Calculated properties

According to RPBE//rev-vdW-DF2, the reaction Ti(CH3)Cl* → TiCl* + CH3* on N/Ti-terminated TiN(100) has a barrier height from the adsorbed reactant to the transition state of 1.52 eV. According to RPBE//rev-vdW-DF2, the (001) face of CuAl₂ (I4/mcm, tetragonal) (outer planes as cut: Cu2/Al4/Cu2/Al4 at depths of 0.0/1.2/2.4/3.7 Å, axes: 6.0 × 6.0 × 4.9 Å) (remark: not checked against measurements) has a surface energy per unit area (at mid-range chemical potentials) of 1.53 J m-2. According to PBEsol on HSE06 geometries, interstitial Ru in diamond cubic Si (Fd-3m) (charge +1, spin 1/2, about D2d symmetry, nucleus: Si with 4 Si at 2.35 to 2.36 Å, 4.53 Å from the atom with the most spin, mean of 4 alike) has a N↑ − N↓ in the atom's Voronoi cell of 0.017 electrons. According to r2SCAN meta-GGA, tetragonal (P42/nmc) HfO2 with Sr on 9.38% of the cation sites and compensating vacancies on 4.69% of the O sites (stress-free, one quasi-random Hf29Sr3O61 cell) (remark: the same calculation in r2SCAN+rVV10 missed its lab check; the polar phase is strongly distorted; the tetragonal cell is distorted, and is tetragonal only on average) has a total energy relative to the ferroelectric orthorhombic phase (Pca21) of -68.8 meV per formula unit. At the LAK on r2SCAN geometries level, hexagonal SiC (4H, P6₃mc) with 3.0×10²¹ Sn atoms/cm³ occupying 6.25% of the C positions (neutral impurity under periodic boundary conditions, hexagonal-layer site surrounded by 4 Si, site-symmetry group 3m, cell held at the undoped r2SCAN lattice, without spin-orbit coupling) (remark: not checked against measurements; another form is close in energy, and other methods may prefer it; a negative gap means that bands overlap; the doped cell is a semimetal) shows a calculated occupied–unoccupied gap of the doped cell on the sampled k-grid of -0.709 eV. According to r2SCAN meta-GGA, CoSi₂ (Fm3̄m, cubic) (fluorite phase, relaxed tensile test along [111], constant confining pressure of 4 GPa, σ and ε referenced to the hydrostatically compressed crystal) (remark: the structure may change to another form before the highest stress) has a Cauchy stress at 22.5% tensile strain of 34.7 GPa. At the rev-vdW-DF2 level, W in place of one Al atom 4.0 Å below the Al-terminated Al3Ti(110) surface (remark: this method missed its lab check on pure metals) shows a W-for-Al substitution energy vs. solid tungsten and aluminum of 1.11 eV. According to ωB97M-V//ωB97X-D3(BJ), gaseous MoCp2F (name: bis(cyclopentadienyl)fluoromolybdenum) (remark: not checked against measurements; spin-contaminated) has an IE_v of 6.24 eV. According to optB88-vdW//rev-vdW-DF2, the surface reaction Mo(NH)Cl(ads) → Mo(HCl)N(ads) on Mo/N-terminated β-Mo₂N(001) (remark: the same calculation in rev-vdW-DF2 missed its lab check; a lower path, on which other bonds change too, may exist; a much lower path may exist) has a barrier height from the adsorbed reactant to the transition state of 3.13 eV. At the LAK on r2SCAN geometries level, a Zn atom (neighbours O at 1.98, 2.03, 2.05, 2.12 and 2.27 Å; H at 1.72 Å; nearest metal Zn at 2.73 Å; 1.72 Å from the defect) at interstitial H (charge 0; as H on metal; nearest metals Zn at 1.7 Å, Ga at 1.9 Å, Ga at 2.7 Å, Zn at 2.9 Å and Ga at 2.9 Å) in amorphous ternary oxide containing gallium and zinc in a mole ratio of 1 to 2 (remark: a learned potential made the glass; the structure isn't a minimum in HSE06; the isotropic part lacks core polarization; this form is never the stable one in HSE06) shows a contact hyperfine coupling to the Zn-67 nucleus of -37.5 MHz, a ⁶⁷Zn hyperfine coupling Axx (smallest-magnitude principal value) of -20.1 MHz, an intermediate-magnitude principal value of the ⁶⁷Zn hyperfine tensor of -40.3 MHz and a ⁶⁷Zn hyperfine tensor eigenvalue of greatest magnitude of -52.2 MHz. At the scalar-relativistic CCSD(T) level, the Na + Os system (two neutral atoms in free space) (state: lowest found, energy reference: free atoms) (remark: not checked against measurements; lacks spin-orbit coupling, which matters here) shows an interatomic potential at 0.9 Å of 152.8 eV, an interatomic potential at 1 Å of 99.00 eV, an interatomic potential at 1.1 Å of 63.79 eV, an interatomic potential at 1.2 Å of 41.28 eV, an interatomic potential at 1.3 Å of 26.68 eV and an interatomic potential at 1.4 Å of 17.35 eV. At the TASK on r2SCAN geometries level, GaN:S (P6_3mc, N_S = 9.2×10²⁰ cm⁻³, substitutional on 2.08% of the N sublattice) (regularly spaced neutral dopants, constrained to the pristine r2SCAN cell, no SO coupling) (remark: not checked against measurements) shows a VBM energy of the doped crystal relative to the pristine VBM, after alignment at the host cores of -0.034 eV, a Bloch character retained by the valence band edge of 98 %, a proportion of the VBM wavefunction residing on S of 1.0 %, a conduction-band shift ΔEc relative to the undoped crystal, aligned at the host cores of -0.025 eV, a conduction-band-edge spectral weight after doping of 98 % and a CBM weight on S of 0.7 %.